Simulation summary

When Cd3Mn3S2Se4 (space group P-3m1) is calculated with PET-OMat-S (machine-learned potential) (remark: not the ground state), the mean atomic volume is 21.0 Å³ per atom.